Computed values

Task: estimate the DFT (r2SCAN) result for an O vacancy with added 2 F near the interface of SiO2 on Si0.75Ge0.25(001) strained to Si (5.6 Å into the amorphous SiO2 from interface 1) (remark: one site in one model; its depth differs with its charge; not checked against measurements).
Answer: binding energy (positive if bound) relative to 2 separate atoms of interstitial F 5.3 Å into the amorphous SiO2 (Fermi level at the VBM of Si0.75Ge0.25) 4.94 eV, binding energy (positive if bound) relative to 2 separate atoms of interstitial F 5.3 Å into the amorphous SiO2 (Fermi level at mid-gap of Si0.75Ge0.25) 4.37 eV and binding energy (positive if bound) relative to 2 separate atoms of interstitial F 5.3 Å into the amorphous SiO2 (Fermi level at the CBM of Si0.75Ge0.25) 3.80 eV